Simulation summary

crystal & space group & case & theory & remark & result \\
\hline
La3 N1 Sc1 & Pm$\bar{3}$m & - & DFT (PBEsol) & - & density of states within about 0.2 eV of the Fermi energy 1.065 states/eV per atom; G$_{VRH}$ 34.64 GPa; E$_{Hill}$ 87.44 GPa; single-crystal elastic constant C11 106.0 GPa; single-crystal elastic constant C12 38.93 GPa; single-crystal elastic constant C44 35.39 GPa \\
B11 TiCu & - & - & DFT-LDA & - & density of states within about 0.2 eV of the Fermi energy 0.574 states/eV per atom; mean carrier speed at the Fermi energy 4.045 10⁵ m/s \\
Hf2 Si3 Ti1 & P$\bar{3}$m1 & - & DFT (PBE) & doubtful & density of states within about 0.2 eV of the Fermi energy 0.221 states/eV per atom \\
Al2 La1 Sb2 & P$\bar{3}$m1 & - & DFT (PBE) & - & density of states within about 0.2 eV of the Fermi energy 0.638 states/eV per atom \\
LuNiC2 & Amm2 & - & optB88-vdW & - & density of states within about 0.2 eV of the Fermi energy 0.276 states/eV per atom; mean carrier speed at the Fermi energy 3.886 10⁵ m/s \\
Al2 Ge2 Sr1 & P$\bar{3}$m1 & - & DFT (r2SCAN) & - & density of states within about 0.2 eV of the Fermi energy 0.060 states/eV per atom \\
AuCu3-type Pd$_3$Lu & - & - & DFT (r2SCAN) & - & density of states within about 0.2 eV of the Fermi energy 0.537 states/eV per atom; mean carrier speed at the Fermi energy 4.432 10⁵ m/s \\
LaMo2B2 & I4/mmm & - & DFT (PBEsol) & - & density of states within about 0.2 eV of the Fermi energy 0.283 states/eV per atom; ħω_p (directional average) 4.111 eV; intraband plasma frequency ω$_p$ (E ∥ ab) 4.868 eV; c-axis Drude plasma frequency 1.820 eV; direction-averaged ρλ 19.60 10⁻¹⁶ Ω m²; in-plane ρλ product 14.71 10⁻¹⁶ Ω m² \\
B11 TiAu & - & - & DFT (r2SCAN) & - & density of states within about 0.2 eV of the Fermi energy 0.503 states/eV per atom; mean carrier speed at the Fermi energy 4.447 10⁵ m/s; ħω_p (directional average) 4.080 eV; intraband plasma frequency ω$_p$ (E ∥ ab) 4.519 eV; c-axis Drude plasma frequency 3.019 eV; direction-averaged ρλ 14.01 10⁻¹⁶ Ω m² \\
Ba1 Mg4 & I4/mmm & - & DFT (PBEsol) & - & density of states within about 0.2 eV of the Fermi energy 0.843 states/eV per atom; single-crystal elastic constant C11 21.20 GPa; single-crystal elastic constant C12 26.60 GPa; single-crystal elastic constant C13 23.77 GPa; single-crystal elastic constant C33 38.26 GPa; single-crystal elastic constant C44 15.58 GPa \\
NbGa3 & I4/mmm & +0.75% biaxial strain in the (001) plane & DFT (PBE) & - & density of states within about 0.2 eV of the Fermi energy 0.167 states/eV per atom; mean carrier speed at the Fermi energy 3.306 10⁵ m/s; strain energy 1.756 meV/atom; mean in-plane normal stress in the tension-positive convention 2.228 GPa \\
AlB2-type TaB$_2$ & P6/mmm & - & rSCAN & - & density of states within about 0.2 eV of the Fermi energy 0.322 states/eV per atom; mean carrier speed at the Fermi energy 9.059 10⁵ m/s \\